{"formula": "(101)-oriented alpha-cristobalite SiO2 with a silanol number of 4.9 OH/nm2 (all single silanols)", "case": "reaction Sn-O-H* + LaCp3 → Sn-O-La(C5H5)2* + CpH (next cycle's ligand exchange; following O-H* + SnCl4 → O-SnCl3* + HCl and then O-SnCl3* + H2O → O-SnCl2(OH)* + HCl and then O-SnCl2(OH)* + H2O → O-SnCl(OH)2* + HCl and then O-SnCl(OH)2* + H2O → O-Sn(OH)3* + HCl; the grafted Sn is bonded to one O and one OH of the surface), cell area 1.63 nm²", "xc": "HSE06-D3(BJ)//r2SCAN+rVV10", "remark": "the starting surface has a lower form", "vacuum-aligned lowest empty level of the slab after reaction and purge of any gaseous product [eV]": -2.39}
{"formula": "sapphire (aluminum(III) oxide)", "case": "niobium-on-aluminum substitution, spin magnetic moments of 0 and 1 μB in charge states +2 and +1, respectively", "xc": "HISS", "remark": "such values missed their lab check", "relaxation energy in charge state +2, from the equilibrium geometry of charge state +1 [eV]": 1.29, "S (q = +2, from the q = +1 geometry)": 15, "effective mode energy in charge state +2, one-dimensional +2/+1 configuration coordinate [meV]": 77, "relaxation energy in charge state +1, from the equilibrium geometry of charge state +2 [eV]": 1.33, "S (q = +1, from the q = +2 geometry)": 16, "effective mode energy in charge state +1, one-dimensional +2/+1 configuration coordinate [meV]": 76}
{"formula": "In-Ga-O in the amorphous phase (In:Ga at. ratio 1:5)", "case": "In atom (bonded to 6 O; 3.97 Å from the defect) at interstitial H (charge -1; as H on metal; nearest metals Ga at 1.5 Å, Ga at 2.2 Å, Ga at 2.6 Å, Ga at 3.2 Å and Ga at 3.3 Å)", "xc": "r²SCAN", "remark": "such values missed their lab check, which had only other elements; a learned potential made the glass; usually not the lowest form at this charge", "¹¹⁵In quadrupolar coupling constant C_Q [MHz]": 215, "EFG asymmetry parameter η": 0.86}
{"formula": "amorphous HfO2 with 6.7 OH per nm²", "case": "loss peak (mostly the O-H stretch of OH bonded to two Hf) in the infrared difference spectrum (after less before, reacting groups only, field normal to the surface, 20 cm-1 line width) of the step O-H* + O-HfCl3* → (O)2HfCl2* + HCl (earlier: HfCl4 binds at O-H and loses Cl as HCl), 1.2 nm² cell", "xc": "r2SCAN+rVV10", "remark": "such values missed their lab check in r2SCAN+rVV10; one small patch, and a learned potential made the glass; the product may have lower forms", "wave number (harmonic) [cm⁻¹]": 3808}